Formula, Symmetry, Case, Functional, Remark, Result
FeIr2Co, Pmmn, +2% biaxial strain in the (001) plane, r2SCAN, doubtful, strain energy Es 14.32 meV atom⁻¹; mean in-plane stress σ∥ (positive = tensile) 8.410 GPa
PtSnTiS6, "P3m1, #156", -1.6% biaxial strain in the (0001) plane, rev-vdW-DF2, -, strain energy Es 5.805 meV atom⁻¹; mean in-plane stress σ∥ (positive = tensile) -2.860 GPa
Cu8Ag, "P-31m, #162", "+1% uniaxial strain along [1-100], other dimensions held", r2SCAN, -, strain energy Es 0.752 meV atom⁻¹; uniaxial stress (tension positive) 2.474 GPa
La8As4Sb3P, I4/mmm, +4.5% uniaxial strain along [001], r2SCAN, -, strain energy Es 23.07 meV atom⁻¹; uniaxial stress (tension positive) 4.801 GPa
Nb2O5, C2/m, +1.5% shear strain between [001] and [010], r2SCAN, -, strain energy Es 0.236 meV atom⁻¹; shearing stress 0.293 GPa
hexagonal Re2U, -, "+3% uniaxial strain along [0001], other dimensions held", r2SCAN, doubtful, strain energy Es 15.73 meV atom⁻¹
Li2SnF6, P321, +1% biaxial strain in the (10-10) plane, r2SCAN, -, strain energy Es 0.548 meV atom⁻¹; mean in-plane stress σ∥ (positive = tensile) 0.730 GPa
Al2MgO4, "R3m, #160", "-3.6% uniaxial strain along [11-20], other dimensions held", PET-OMat-S (machine-learned potential), -, strain energy Es 14.28 meV atom⁻¹; uniaxial stress (tension positive) -13.54 GPa
kesterite-type SnZnCu2Se4, -, -3% uniaxial strain along [100], vdW-DF2, -, strain energy Es 2.434 meV atom⁻¹; uniaxial stress (tension positive) -0.942 GPa
NiMn4C2As, "P-6m2, #187", "+1.6% biaxial strain in the (11-20) plane, other dimensions held", r2SCAN, doubtful, strain energy Es 4.237 meV atom⁻¹; mean in-plane stress σ∥ (positive = tensile) 3.373 GPa
rhombohedral TaBiBa2O6, -, -0.8% uniaxial strain along [11-20], PET-OMat-S (machine-learned potential), "doubtful: the cells may differ in a second way, such as a distortion that only some of them made, so their differences needn't come from the stated change", strain energy Es -0.666 meV atom⁻¹; uniaxial stress (tension positive) 0.136 GPa
4H-ZnS, P63mc, +2% uniaxial strain along [0001], PBEsol, -, strain energy Es 2.763 meV atom⁻¹; uniaxial stress (tension positive) 2.457 GPa
Ni3Ca2As, "R-3m, #166", +2.4% shear strain between [0001] and [11-20], PET-MAD-S 1.6 (machine-learned potential), -, strain energy Es 0.879 meV atom⁻¹; shearing stress 0.767 GPa
ideal β-cristobalite SiO2, -, +1.5% uniaxial strain along [111], MACE-MPA-0 (machine-learned potential), -, strain energy Es 2.534 meV atom⁻¹; uniaxial stress (tension positive) 3.152 GPa
vacancy-ordered double perovskite PtCs2Cl6, -, -0.8% uniaxial strain along [110], vdW-DF3-opt1, -, strain energy Es 0.227 meV atom⁻¹; uniaxial stress (tension positive) -0.220 GPa
NbTi2Te4, "C2/m, #12", +1.5% biaxial strain in the (001) plane, PET-OMat-S (machine-learned potential), -, strain energy Es 3.848 meV atom⁻¹; mean in-plane stress σ∥ (positive = tensile) 1.589 GPa
PtSrH4, "Immm, #71", +1.12% shear strain between [001] and [100], PET-OMat-S (machine-learned potential), -, strain energy Es 0.070 meV atom⁻¹; shearing stress 0.119 GPa
Pt5ScSb, "P4/mmm, #123", +2.4% uniaxial strain along [100], PET-OMat-S (machine-learned potential), -, strain energy Es 4.440 meV atom⁻¹; uniaxial stress (tension positive) 3.371 GPa
ZnSnSCl2, Cmcm, -0.8% uniaxial strain along [001], r2SCAN+rVV10, -, strain energy Es 0.300 meV atom⁻¹; uniaxial stress (tension positive) -0.294 GPa
Bi5Ta3In, "P6/mmm, #191", -1% biaxial strain in the (10-10) plane, CHGNet 0.3.0 (machine-learned potential), -, strain energy Es 0.749 meV atom⁻¹; mean in-plane stress σ∥ (positive = tensile) -0.439 GPa
rock-salt YN, Fm-3m, -1.5% biaxial strain in the (111) plane, MACE-MPA-0+D3(BJ) (machine-learned potential), -, strain energy Es 7.950 meV atom⁻¹; mean in-plane stress σ∥ (positive = tensile) -6.024 GPa
Ir4LaCaAs4, "P4/mmm, #123", +4.5% biaxial strain in the (001) plane, PBEsol, -, strain energy Es 43.73 meV atom⁻¹; mean in-plane stress σ∥ (positive = tensile) 7.156 GPa
GeSiO4, "I4_1md, #109", "+3% biaxial strain in the (001) plane, other dimensions held", rigid-ion Morse (force field), -, strain energy Es 25.79 meV atom⁻¹; mean in-plane stress σ∥ (positive = tensile) 13.88 GPa
wurtzite CdO, -, -2% uniaxial strain along [11-20], LDA, -, strain energy Es 0.845 meV atom⁻¹; uniaxial stress (tension positive) -0.880 GPa